With DD-PBE0 on HSE06 geometries, we obtain for the complex formed by a H interstitial and a substitutional Zn atom in diamond cubic Si (charge 0, spin 1/2, about C1 symmetry, nucleus: Si with 3 Si at 2.32 to 2.35 Å and 1 Zn at 2.39 Å, with the most spin) (remark: probably depends on the cell's size; the isotropic part lacks core polarization) a ²⁹Si isotropic hyperfine coupling constant of -36.3 MHz and an anisotropic ²⁹Si hyperfine constant b (A∥ = a + 2b) of -19.7 MHz.

Calculations on a C self-interstitial in 4H-SiC (4H polytype, charge 0, spin 1, about Cs symmetry, nucleus: Si with 4 C at 1.78 to 1.88 Å, 1.78 Å from the atom with the most spin, mean of 2 alike) with r2SCAN on HSE06 geometries (remark: the isotropic part lacks core polarization) yield a ²⁹Si isotropic hyperfine coupling constant of -43.7 MHz and an anisotropic ²⁹Si hyperfine constant b (A∥ = a + 2b) of -3.74 MHz.